DFT (r2SCAN) run on hexagonal Sc3WRe5 (P63/mcm, No. 193), (11-22) face finished: E_vac − EF = 3.83 eV
DFT (r2SCAN) run on Tb3Pd3Ga8 (Imm2), (010) surface finished: E_vac − EF = 3.64 eV
DFT (r2SCAN) run on orthorhombic AcNiRu (Imma, No. 74), (101) face finished: E_vac − EF = 2.42 eV
DFT (r2SCAN) run on orthorhombic HfTi2N3 (Immm, No. 71), (130) face finished: E_vac − EF = 2.43 eV
DFT (r2SCAN) run on orthorhombic Y2Ni2Sn (Immm, No. 71), (013) face, non-spin-polarized finished: E_vac − EF = 3.56 eV
DFT (r2SCAN) run on hexagonal NdCo3Si2 (P6/mmm, No. 191), (11-21) face, non-spin-polarized finished: E_vac − EF = 4.02 eV
DFT (r2SCAN) run on orthorhombic YbCoGe2 (Cmcm, No. 63), (131) face, non-spin-polarized finished: E_vac − EF = 4.18 eV
DFT (r2SCAN) run on tetragonal V2RuPd (P4/nmm, No. 129), (001) face finished: E_vac − EF = 4.66 eV